monoclinic ordered TiTa0.5Nb0.5Cu4 (#12), +2% equibiaxial strain in (010) | DFT (LDA) | N(E) within ~0.4 eV of E_F 0.454 states/eV per atom
orthorhombic AlAg2Pd2 (#69) | DFT-r2SCAN | N(E) within ~0.4 eV of E_F 0.264 states/eV per atom
TaMo3S4Se4 (P3m1) | DFT (LDA) | N(E) within ~0.4 eV of E_F 0.224 states/eV per atom
tetragonal MnVSe2 (#115) | DFT (LDA) | N(E) within ~0.4 eV of E_F 0.550 states/eV per atom | largest single-site spin moment (m_max) 1.718 Bohr magnetons
orthorhombic ordered Fe2Sb0.25As0.5P0.25 (#44) | DFT-r2SCAN | N(E) within ~0.4 eV of E_F 0.549 states/eV per atom | spin polarization near the Fermi level -32.19 % | largest single-site spin moment (m_max) 3.036 Bohr magnetons
monoclinic ordered Ta0.75Nb0.25Pd2 (#12) | LDA (VWN) | N(E) within ~0.4 eV of E_F 0.602 states/eV per atom
Sr2RuCdO6 (C2/m) | DFT-PBEsol | N(E) within ~0.4 eV of E_F 0.393 states/eV per atom | spin polarization near the Fermi level 75.52 % | largest single-site spin moment (m_max) 1.073 Bohr magnetons
orthorhombic PtCo (#51) | HSEsol (remark: not the ground state) | N(E) within ~0.4 eV of E_F 0.353 states/eV per atom | highest Γ-point phonon frequency of the simulation cell 235.8 1/cm | largest single-site spin moment (m_max) 2.398 Bohr magnetons; vs measured: PtCo (CuAuI type, P4/mmm): ordered moment = 1.6 μB (for Co, atomically ordered)
orthorhombic Cu2CaO3 (#59) | DFT-HSE06 | N(E) within ~0.4 eV of E_F 0.199 states/eV per atom
orthorhombic Pd2Hf (#69) | r²SCAN+SOC | N(E) within ~0.4 eV of E_F 0.515 states/eV per atom
BaAuSn2Ge (I4mm) | HISS | N(E) within ~0.4 eV of E_F 0.203 states/eV per atom | highest Γ-point phonon frequency of the simulation cell 202.4 1/cm
tetragonal ordered Ta4Al0.5Ga0.5Ge (#89), +2.4% equibiaxial strain in (001) | TASK | N(E) within ~0.4 eV of E_F 0.506 states/eV per atom